First-principles data

| formula | functional | remark | film k-value (static, out-of-plane) |
|---|---|---|---|
| tetragonal LaOCl (001)/fcc Pd (100) interface | r2SCAN+rVV10 | this method missed its lab check | 10.5 |
| P21 HfZrO4(10-2) on P-6m2 WN(0001) | r2SCAN+rVV10 | this method missed its lab check | 20.8 |